We ran r2SCAN-D4//ωB97X-D3(BJ) on the gas-phase ion-pair formation e⁻ + EtPO3H2 → CH3CHP(O)(OH)2⁺ (rearranged) + H⁻ + e⁻ (parent molecule: ethylphosphonic acid) (remark: not checked against measurements) and found that its thermodynamic threshold energy at 0 K is 9.87 eV.